Simulation summary

- Hg2Zn3S3Se2 (#160), neutral Zn_i center, 40-atom cell: HSE06 calculated widest gap near the Fermi level 0.473 eV, calculated gap between filled and empty levels 0.473 eV, net spin moment of the cell 0.000 μB, largest spin moment on one atom 0.000 μB